r²SCAN+U gives Cu3Mo2O9 (P-1) a crystallographic density D_x of 4.66 g/cc and a formation energy ΔE_cp relative to the most competing phases of 5 meV per atom. r2SCAN gives CaMg2Te3 (Pnma, No. 62) a crystallographic density D_x of 3.91 g/cc and a cohesive energy of the solid of 3.33 eV atom⁻¹. r²SCAN+rVV10 gives TiSeF8 (I-4, No. 82) a crystallographic density D_x of 3.05 g/cc, a formation energy ΔE_cp relative to the most competing phases of -1 meV per atom and a cohesive energy of the solid of 4.22 eV atom⁻¹. r²SCAN+rVV10 gives tungsten triselenide (P1, No. 1) a crystallographic density D_x of 7.71 g/cc, a formation energy ΔE_cp relative to the most competing phases of 18 meV per atom and a cohesive energy of the solid of 4.57 eV atom⁻¹.